Calculated properties

Within DD-PBE0, chlorine substituting for oxygen in amorphous indium zinc oxide with In:Zn = 5:1 (E_F = E_CBM, μ referenced to ½Cl₂ and ½O₂) (remark: a learned potential made the glass; not checked against measurements; some sites trap no further electrons) is found to have a standard deviation over sites of the formation energy (charge +1) of 0.34 eV.
Within DD-PBE0, an O vacancy with one H inside, in amorphous SnZnO (cation ratio Sn:Zn = 2:1) (E_F = E_CBM, μ referenced to ½O₂ and ½H₂) (remark: a learned potential made the glass; not checked against measurements) is found to have a standard deviation over sites of the formation energy (charge +1) of 0.39 eV.
interstitial Cl in amorphous In-Ga-Zn oxide (In:Ga:Zn = 4:1:1) (Fermi level at the conduction band minimum, against ½Cl2) was studied in HSE06 (remark: a learned potential made the glass; not checked against measurements), where its standard deviation over sites of the formation energy (charge -1) equals 0.31 eV.
nitrogen substituting for oxygen in amorphous gallium zinc oxide with Ga:Zn = 2:1 (E_F = E_CBM, μ referenced to ½N₂ and ½O₂) was studied in HSE06 (remark: a learned potential made the glass; not checked against measurements, and a related check on crystals missed), where its standard deviation over sites of the formation energy (charge +1) equals 0.35 eV and its standard deviation over sites of the formation energy (charge -1) equals 0.34 eV.
Within r2SCAN, Cl_i in a-In-Ga-Zn-O (In:Ga:Zn = 5:1:3) (E_F at the CBM, referenced to ½Cl₂) (remark: a learned potential made the glass; not checked against measurements) is found to have a standard deviation over sites of the formation energy (charge -1) of 0.54 eV.
H_i in a-In-Ga-Zn-O (In:Ga:Zn = 1:3:2) (E_F at the CBM, referenced to ½H₂) was studied in HISS (remark: a learned potential made the glass; not checked against measurements), where its standard deviation over sites of the formation energy (charge +1) equals 0.27 eV.